At the LAK level, Sc3IrRhPb (P4mm) (remark: doubtful: it includes the strain energy of another functional's geometry) shows an energy per atom referenced to the I4/mmm-ordered phase with 100% unlike pairs of 9.587 meV atom⁻¹.